Computed values

At the r2SCAN level, Y2PSe (R-3m) shows a plasma energy ħω_p of 4.6 eV, a root mean square electron velocity on the Fermi surface of 0.75 ×10⁶ m/s, a sum of the spin-up and spin-down DOS at the Fermi energy of 0.34 per eV per atom, a λep of 0.28, a λtr of 0.34 and a λtr-weighted median phonon energy of 18 meV.